Computed values

formula	symmetry	case	method	remark	formation enthalpy [eV]
Sb6Se4Te5	P-1, triclinic	neutral vacancy on the selenium sublattice (6-fold site), pure-element reservoirs, 30-atom supercell	MS-PBEl	doubtful: it includes the strain energy of another functional's geometry	1.63
ordered In0.625Ga0.375As	P3m1, trigonal	neutral gallium-on-indium antisite defect (site 3 of 3), pure-element reservoirs, 32-atom supercell	r2SCAN+rVV10	doubtful: it includes the strain energy of another functional's geometry	-0.03
ordered Sn0.5Ge0.5O	P4/nmm, tetragonal	neutral germanium interstitial, pure-element reservoirs, 32-atom supercell	DFT-r2SCAN	doubtful: it includes the strain energy of another functional's geometry	3.97
β-cristobalite O2Si	I-42d, tetragonal	neutral vacancy on the silicon sublattice, 24-atom cell, O-rich growth conditions	DFT-PBEsol	-	8.02
As2Ga7P2Sb3	Cm, monoclinic	neutral antimony-on-phosphorus antisite defect (site 2 of 2), pure-element reservoirs, 28-atom supercell	PBEsol+D3(BJ)	doubtful: it includes the strain energy of another functional's geometry	0.36
Hg3SeTe2	P3m1, trigonal	neutral vacancy on the tellurium sublattice (site 1 of 4), pure-element reservoirs, 36-atom supercell	DFT-PBEsol	doubtful: the cell, or its vacuum, may be too small for this result	1.36
InIr2Ti2	P4/mbm, tetragonal	neutral vacancy on the iridium sublattice, pure-element reservoirs, 40-atom supercell	mBEEF	doubtful: it includes the strain energy of another functional's geometry	2.37
Cl2Ni3O10Se4	C2/m, monoclinic	neutral vacancy on the oxygen sublattice (site 1 of 3), pure-element reservoirs, 38-atom supercell	DFT-HSE06	not the ground state	1.62
ScPd2In2	P-3m1	neutral Pd-on-Sc antisite, 30-atom cell, from the pure elements	PET-OMat-S (machine-learned potential)	-	1.42
Al3NP2	P63mc	neutral Al-on-P antisite (site 2 of 2), 48-atom cell, from the pure elements	DFT-PBEsol	doubtful	3.46
Bi3SbSc2Te9	P1, triclinic	neutral antimony-on-bismuth antisite defect (site 3 of 3), pure-element reservoirs, 30-atom supercell	DFT (LDA)	doubtful: it includes the strain energy of another functional's geometry	0.25
Al16Rh7Ti6	Fm-3m, cubic	neutral aluminum-on-rhodium antisite defect (site 1 of 2), pure-element reservoirs, 29-atom supercell	DFT-HSE06	doubtful: it includes the strain energy of another functional's geometry	3.16
Sc5CSe4	I4/m	neutral C interstitial, 30-atom cell, from the pure elements	AM05	doubtful: it includes the strain energy of another functional's geometry	-0.60
AuIn4Ni	P4/mmm, tetragonal	neutral vacancy on the nickel sublattice, pure-element reservoirs, 24-atom supercell	SevenNet-0 (machine-learned potential)	-	0.64
PdRh2Se4	I4_1/amd, tetragonal	neutral vacancy on the rhodium sublattice, pure-element reservoirs, 28-atom supercell	DFT-HSE06	doubtful: it includes the strain energy of another functional's geometry	3.41
AlNbO4	F-43m, cubic	neutral vacancy on the niobium sublattice, pure-element reservoirs, 24-atom supercell	DFT-PBEsol	-	19.54